Calculated properties

## adsorbate-free AlN(10-10), reaction SiH2Cl2(g) → SiH2Cl* + Cl* (dissociative adsorption; SiH2Cl goes to the N atom and Cl to the Al atom) at two bonded surface atoms (bare Al and bare N), computational cell spanning 1.23 nm^2
r2SCAN+rVV10 results
zero-point energy correction to the adsorption energy before reaction: 0.05 eV

## hydroxylated monoclinic HfO2(001) surface (7.6 bridging OH/nm²), Cl atom (bonded to Hf, and to Hf of the surface) of intact adsorbed HfCl4, surface coverage 0.95 nm⁻²
r2SCAN ΔSCF on r2SCAN+rVV10 geometries results
remark: its lab check passed, but had no case like this; partly dissociated, with a bond stretched by over 18%
Cl 2p3/2 BE (vs. E_vac of the adsorbate-free surface, one-point calibration to experiment): 203.32 eV

## non-crystalline In-Ga oxide of metal composition In:Ga = 3:1, In atom (bonded to 6 O; 3.93 Å from the defect) at an O vacancy holding one H (charge -1; as H on metal; the missing O was bonded to 4 In; nearest metals In at 1.7 Å, In at 2.3 Å, In at 2.4 Å, In at 2.7 Å and In at 3.2 Å)
HSE06 on r2SCAN geometries results
remark: such values missed their lab check, which had only other elements; a learned potential made the glass; it may ionize in a larger cell; metals trap two of the electrons, and in HSE06 such forms are almost never as stable as charge +1
¹¹⁵In nuclear quadrupole coupling constant (C_Q): -142 MHz

## non-crystalline HfSiO4, reaction Si-O + CH3OH → Si-OCH3 + H-O of one molecule with one Si-O bond, for one representative 1.62 Å Si–O bond, attacked Si coordinated by 4 O, leaving O by 2 Si, Si–O–Si angle 133°
r2SCAN+rVV10 results
remark: not checked against measurements; a learned potential made the glass; the search is unsure in glasses with a metal
E(pre-reaction complex) − E(empty glass) − E(free molecule): 0.92 eV

## one Ti atom on free-standing monolayer 1H-MoS2 with one S vacancy in the upper face, at 2% biaxial tension
rev-vdW-DF2 on r2SCAN+rVV10 geometries results
remark: the same calculation in r2SCAN+rVV10 missed its lab check
binding energy at the most stable site, relative to the free atom (positive = bound): 5.67 eV
E_TS − E_free atom for penetration through the sheet: -1.94 eV
most favourable site energy, adatom on the perfect sheet taken as zero: -2.93 eV
energy of the penetration transition state referenced to the adatom on the pristine sheet: 0.80 eV

## an interstitial O2 molecule in amorphous Ga-Zn oxide (Ga:Zn = 1:2), mean over sites beside voids
HSE06 (relaxed in HSE06) + transition-state theory with r2SCAN prefactors results
remark: a learned potential made the glass; not checked against measurements; it may sooner change its charge at most sites; a lower hop is often missed; one hop doesn't show how mobile it is
lg of the lowest-barrier O2 hop rate in s⁻¹ at 100 °C and charge 0: -8.7
lg of the lowest-barrier O2 hop rate in s⁻¹ at 250 °C and charge 0: -2.8
lg of the lowest-barrier O2 hop rate in s⁻¹ at 400 °C and charge 0: 0.4

## TiO2 (titanium dioxide) [P42/mnm, #136], (101)-oriented surface, rutile-type structure, 17.4 Å slab, relaxed in the 1×1 cell, cut between atomic planes 0.97 Å apart, with O outermost on both sides, on one of the slab's two faces, for the Ti atom 0.80 Å below the outermost atom
r2SCAN results
remark: may depend on the slab's thickness
surface-normal shift from the bulk lattice site (positive toward the vacuum, lower of 2 different values): -0.08 Å
outward relaxation from the bulk-terminated position, larger of 2 distinct values: -0.07 Å
lateral atomic relaxation from the bulk-truncated position: 0.25 Å
partial charge from Bader analysis: 2.29 e
shortest Ti-O interatomic distance: 1.801 Å

## wurtzite GaN [P63mc], P on N's site next to a vacancy of N, net spin 1 μB at charge 0 and 0 μB at charge -1
HISS results
remark: this method missed its lab check
(0/−1) charge transition level above the VBM: 3.30 eV
(0/−1) charge transition level below the CBM: 0.76 eV

## interstitial H in a non-crystalline In-W-Zn mixed oxide (In:W:Zn = 3:1:2 by moles of metal), site-averaged value
HSE06 (relaxed in HSE06) + transition-state theory with r2SCAN prefactors results
remark: a learned potential made the glass; not checked against measurements
common logarithm of the jump frequency in s⁻¹, lowest-barrier step from H on a metal to a hydroxyl group, charge -1, 100 °C: 0.8
common logarithm of the jump frequency in s⁻¹, lowest-barrier step from H on a metal to a hydroxyl group, charge -1, 250 °C: 4.3
common logarithm of the jump frequency in s⁻¹, lowest-barrier step from H on a metal to a hydroxyl group, charge -1, 400 °C: 6.2

## O-deficient site (V_O) with 2 H added, close to the a-La2O3/a-SiO2 interface, depth in a-SiO2 = 1.6 Å, relative to interface 1
r2SCAN results
remark: one site in one model; the defect moves or rebonds away from this site; the passivant doesn't stay bonded at the defect; an unsure charge correction; its depth differs with its charge; not checked against measurements
binding energy (positive if bound) relative to 2 separate atoms of interstitial H 3.5 Å into the amorphous SiO2, Fermi level at the VBM of amorphous La2O3: 1.46 eV

## MgO (magnesium oxide) [Fm-3m, #225], H_i-Ti_Mg associate, charge +1, C3v symmetry, local vibrational mode: the 2nd highest of 2, 2-fold degenerate
r2SCAN results
harmonic frequency shift on replacing the defect's hydrogen with deuterium: -410.0 cm^-1
harmonic frequency ratio r = ω(H)/ω(D) for deuterium substitution of the defect's hydrogen: 1.382

## In-Ga-Zn oxide (amorphous, 3:2:1 metal atomic ratio), O atom (bonded to 2 In, 1 Ga and 1 Zn; to 1 In, 1 Ga and 1 Zn without the defect; 3.86 Å from the defect) at an O vacancy (charge +2; the missing O was bonded to 1 In, 1 Ga and 1 Zn; nearest metals In at 2.2 Å, Ga at 2.5 Å, Zn at 2.7 Å, Zn at 2.7 Å and In at 3.5 Å)
LAK on r2SCAN geometries results
remark: such values missed their lab check; a learned potential made the glass
C_Q(¹⁷O): -3.66 MHz

## Pt(MeCp)Me3 adsorbed on hydroxylated bixbyite In2O3(111), with 3.4 bridging OH per nm², coverage 0.56 per nm², intact
r2SCAN+rVV10 results
total Bader charge summed over the adsorbate atoms, net of nuclear charge: 0.02 e
adsorption-induced vacuum level shift: 0.17 eV

## α-cristobalite SiO2(101) surface with 4.9 single silanol groups per nm², band of the O-H stretch of weakly hydrogen-bonded OH bonded to Si (one mode per cell) at the reacting site before the step O-SiMe3* + SiH2(NEt2)2 → O-SiH2(NEt2)* + SiMe3(NEt2) (earlier: SiMe3(NMe2) binds at O-H and loses NMe2 as HNMe2), slab model with a cell area of 1.6 nm²
rev-vdW-DF2 results
remark: such values missed their lab check in r2SCAN+rVV10
harmonic normal-mode frequency: 3535 cm^-1

## 4H-silicon carbide [P63mc, #186], Ga_Si-Be_Si associate, minimum-energy configuration at every charge state
DD-r2SCAN results
remark: the pair may not be bound; not checked against measurements
Ω_rel for q = -2 with E_F at the valence-band maximum: 4.4 Å^3
ΔV_rel (q = -2, E_F = E_C): 3.4 Å^3
gradient of formation energy against tensile biaxial strain, (001) plane, charge -2, p-type limit (E_F at VBM): -25 meV/%
strain sensitivity of the defect formation energy under [100] uniaxial tensile stress, signed minimum over orientations (q = -2, Fermi level at VBM): -37 meV/%
max ∂E_form/∂ε for [100] uniaxial stress, tension positive, maximum taken over orientations, charge state q = -2, ε_F = VBM: 29 meV/%

## sinoite (disilicon dinitride oxide), point defect Ni_Si, N↑ − N↓ equivalent to 3 μB at q = -1 and 2 μB at q = -2
r2SCAN results
configuration-coordinate difference ΔQ between the q = -1 and q = -2 equilibrium geometries: 1.74 amu^½ Å
peak atomic displacement for the -1/-2 charge-state pair: 0.26 Å

## Ru(CH2CHCHCH2)(CO)3* → Ru(CH2CHCHCH2)(CO)2* + CO* on Ru(0001) precovered with 10.1 H atoms/nm², periodic surface cell of 1.59 square nanometres
RPBE//rev-vdW-DF2 results
remark: the search may have missed a lower arrangement of the layer
transition-state energy referenced to the vapor-phase reactant: -0.51 eV
transition-state destabilisation relative to the clean surface, both energies referenced to the gas (positive = less stable): 0.43 eV

## adsorbed Al(CH3) on Al/Cu-terminated η2-CuAl(001), axes b < c < a, periodic surface cell of 1.23 square nanometres
r2SCAN+rVV10//rev-vdW-DF2 results
remark: not checked against measurements; lies above a mixture of thinner and denser layers in rev-vdW-DF2
mean formation energy per adsorbate at 4.1 per nm², against Al(s), CH4(g) and H2(g): 0.06 eV

## α-PbO2-type TiO2 with 2 Zn for Ti and 4 Sb for Ti in 12 formula units, lowest arrangement found, stress-free
r2SCAN+rVV10 results
remark: this method missed its lab check; these methods wrongly put other TiO2 phases below rutile; the α-PbO2-type cell's phonons weren't tested
energy relative to rutile: -2.1 meV per formula unit

## Ge(100)-(2×1), with one H on each dimer atom, those unreacted Ge-H bonds that were held in place (7 per cell) around the step Ge-H* + Hf(NEtMe)4 → Ge-NEtMe* + HfH(NEtMe)3, 1.3 nm² cell
finite-field PBEsol results
remark: not checked against measurements; the product may have lower forms; each bond is taken as a local mode
integrated molar absorption coefficient summed over their IR stretching bands (after the step, field normal to the surface): 147 km/mol

## non-crystalline In-Ga oxide of metal composition In:Ga = 1:1, O atom (bonded to 3 Ga; 3.76 Å from the defect) at interstitial H (charge +1; as a hydroxyl; nearest metals Ga at 2.4 Å, Ga at 2.5 Å, Ga at 2.5 Å, Ga at 2.6 Å and In at 3.2 Å)
r2SCAN results
remark: such values missed their lab check; a learned potential made the glass
C_Q(¹⁷O): 4.94 MHz
asymmetry η_Q of the quadrupole coupling tensor: 0.70

## In-Ga-Zn oxide (amorphous, 2:1:1 metal atomic ratio), O atom (bonded to 1 In, 2 Ga and 1 Zn; 3.10 Å from the defect) at an O vacancy with one H 2.1 Å away (charge -1; as H on metal; the missing O was bonded to 2 Ga and 1 Zn; the metals nearest to the vacant site are Ga at 1.6 Å, Zn at 1.9 Å, Ga at 1.9 Å, Ga at 2.7 Å and Zn at 3.4 Å)
r2SCAN results
remark: such values missed their lab check; a learned potential made the glass; it may ionize in a larger cell; metals trap two of the electrons, and in HSE06 such forms are almost never as stable as charge +1
C_Q(¹⁷O): -1.63 MHz
asymmetry η_Q of the quadrupole coupling tensor: 0.41

## hydrogen-terminated silicon (111) surface (one H per topmost atom) after replacing 7.8 hydrogen atoms per square nanometer with bromine, recoil ejection of SiBr from the surface, outward momentum normal to the surface imparted to the entire SiBr moiety, attached via 3 Si–Si bonds with its Si lying 2.23 Å beneath the topmost atom, 1.15 nm² simulation cell, 0 K
r2SCAN results
mean length of its Si-Si bonds to the surface before the kick: 2.35 Å
length of the group's internal Si-Br bond before the kick: 2.23 Å
net Bader charge on the group before the kick: 0.03 e

## In-Ga-Zn oxide (amorphous, 1:1:2 metal atomic ratio), Zn atom (with a share of the trapped electrons; neighbours O at 1.96, 2.01 and 2.10 Å; nearest metal In at 2.75 Å; 1.94 Å from the defect) at an O vacancy with one H 4.3 Å away (charge -1; as H on metal; the missing O was bonded to 2 In and 2 Zn; the metals nearest to the vacant site are In at 1.7 Å, Zn at 1.9 Å, Zn at 2.0 Å, Zn at 2.6 Å and Zn at 3.3 Å)
HSE06 on r2SCAN geometries results
remark: such values missed their lab check; a learned potential made the glass; it may ionize in a larger cell; metals trap two of the electrons, and in HSE06 such forms are almost never as stable as charge +1; includes a lasting rearrangement of the glass
⁶⁷Zn quadrupolar coupling constant C_Q: 14.0 MHz
asymmetry η_Q of the quadrupole coupling tensor: 0.73

## polar orthorhombic (Pca21) Hf0.5Zr0.5O2 with Ti on 12.5% of the cation sites, (111) film at +2% biaxial strain, one quasi-random Hf14Zr14Ti4O64 cell, lowest unconstrained path found for polarization reversal in 32 formula units
HSE06 on r2SCAN+rVV10 geometries results
remark: not checked against measurements
switching barrier E_b: 24.3 meV per formula unit

## wurtzite ZnO(10-10) fluorinated to 11.9 F/nm², S atom (bonded to H and C, and to Zn of the surface) of intact adsorbed EtSH, surface coverage 0.75 nm⁻²
r2SCAN ΔSCF on r2SCAN+rVV10 geometries results
remark: its lab check passed, but had no case like this; the surface is metastable, as it has a lower form; a bond of the surface opens
S 2p3/2 BE (vs. E_vac of the adsorbate-free surface, one-point calibration to experiment): 170.85 eV

## the second transition state in the aqueous cleavage of the Ge-Si bond of Ge(SiH3)3-SiH3 (a cluster model of SiGe) by OH⁻ with N(CH3)4⁺, 3 further explicit waters, etchant at 1 mol/L, its parts already together, direct path with no adduct; at this point: H transfer
B3LYP-D4/C-PCM results
length of the Ge–Si bond to the leaving group: 4.124 Å
imag. freq. (abs. value): 1240 cm^-1

## bare Al(111), surface Al atom (bonded to 7 Al, and to N and O of the adsorbate; 0.3 Å above the adsorbate-free surface's top heavy atom) beside reacted NO (split into N (on Al) and O (on Al)), coverage 0.91 per nm²
RPBE ΔSCF on r2SCAN+rVV10 geometries results
remark: its lab check passed, but had no case like this; other products may be lower
binding energy of the Al 2p3/2 photoemission line (zero at the Fermi level, calibrated using one measured line): 73.17 eV
Al 2p3/2 binding energy shift relative to the substrate peak: 0.52 eV

## ZnS (zinc sulfide) [F-43m, #216], stretched along [100], otherwise unconstrained
r2SCAN results
volume change at 1% tensile strain: 0.2 %
volume change at 2.5% tensile strain: 0.6 %
volume change at 5% tensile strain: 1.3 %
volume change at 7.5% tensile strain: 2.0 %
volume change at 10% tensile strain: 2.8 %
volume change at 12.5% tensile strain: 3.7 %

## InGaZnO4 (IGZO) [P2/m, #10], F_i-W_In associate, Ga and Zn ordered in rows, charge +1, spin 1/2, on the In site with 6 O at a mean 2.19 Å, about Cs symmetry, nucleus: In with 6 O at 2.12 to 2.32 Å, 3.32 Å from the atom with the most spin, mean of 2 alike
DD-PBE0 on HSE06 geometries results
remark: sensitive to the k-mesh; rough, as it's sensitive to the k-mesh; the isotropic part lacks core polarization
¹¹⁵In isotropic hyperfine constant: 19.7 MHz
anisotropic ¹¹⁵In hyperfine interaction constant b (A∥ = a + 2b): 0.51 MHz

## gaseous VO(OiPr)2, name: diisopropoxooxovanadium
G0W0@ωB97X-D3(BJ)//ωB97X-D3(BJ) results
remark: not checked against measurements
binding energy of occupied level 1 counted down from the HOMO, degenerate levels counted once: 8.6 eV
binding energy of occupied level 2 counted down from the HOMO, degenerate levels counted once: 10.5 eV
binding energy of occupied level 3 counted down from the HOMO, degenerate levels counted once: 11.0 eV
binding energy of occupied level 4 counted down from the HOMO, degenerate levels counted once: 11.3 eV
binding energy of occupied level 5 counted down from the HOMO, degenerate levels counted once: 11.8 eV
binding energy of occupied level 6 counted down from the HOMO, degenerate levels counted once: 12.3 eV

## BH3 adsorbed on a (211) iridium surface already carrying 1.6 acetylacetonate groups per square nanometer, 1.82 nm² cell, acac: acetylacetonate
rev-vdW-DF2 results
remark: a bond is so stretched that an adsorbate may be little more than its pieces; an adsorbed state may be short-lived; the layer has a lower arrangement that the search missed; the search may have missed a lower arrangement of the layer
shortest adsorbate-to-substrate B–Ir bond distance: 2.19 Å
shortest adsorbate-to-substrate H–Ir bond distance: 1.67 Å
d_B–H of the adsorbed species: 1.22 Å